Computed values

According to DFT (r2SCAN), an In atom (with a share of the trapped electrons; neighbours O at 2.21, 2.24, 2.30, 2.47 and 2.63 Å; nearest metal Zn at 2.73 Å; 3.31 Å from the defect) at interstitial H (charge -1; as a hydroxyl; nearest metals Ga at 2.3 Å, Ga at 2.8 Å, In at 2.9 Å, Zn at 2.9 Å and In at 3.3 Å) in amorphous mixed oxide of indium, gallium and zinc in the atomic proportions 2:2:1 (remark: such values missed their lab check, which had only other elements; a learned potential made the glass; metals trap two of the electrons, and in HSE06 such forms are almost never as stable as charge +1; includes a lasting rearrangement of the glass) has a quadrupole coupling C_Q of ¹¹⁵In of -316 MHz and a field-gradient asymmetry η of 0.29.